crystal & space group & system & theory & remark & result & measured \\
\hline
Sr2MnO4 (strontium manganese oxide) & I4/mmm & uniaxial strain ε = +2% along [110] & DFT-r2SCAN & - & total magnetic moment per atom 0.00 μB per atom & - \\
Fe-Ni compound FeNi & Pm-3m & - & DFT-r2SCAN & - & total magnetic moment per atom 1.87 μB per atom & Fe0.5Ni0.5 (alloy, Fm-3m): saturation moment per atom 1.56 μB (single crystal, 300 K, disordered, volume magnetization) \\
Ti2SSe3 & - & 2D sheet & DFT-r2SCAN & - & EA 5.68 eV & - \\
TiCo6Ge6 (titanium cobalt germanide) & P6/mmm & (11-20) plane strained biaxially by -1.2% & DFT-PBEsol & - & average volume per atom 12.3 Å³ per atom & - \\
W-Ag compound W4Ag3 & Fmm2 & uniaxial strain ε = -1.5% along [001] & DFT-r2SCAN & - & longest Ag bond length in the first coordination shell 3.238 Å; mean transverse normal strain 0.352 % & - \\
Sn3As4 & I-43d & - & PET-MAD-S 1.6 (machine-learned potential) & - & ΔE (vs. P63/m phase) -43.52 meV per atom & - \\
MgCd2ZnS4 & P3m1 & +1.6% uniaxial strain along [11-20] & DFT-PBEsol & - & average volume per atom 22.9 Å³ per atom & - \\
ZrPtSi4 & Amm2 & - & DFT-r2SCAN & doubtful: it includes the strain energy of another functional's geometry & formation enthalpy -0.19 eV atom⁻¹ & - \\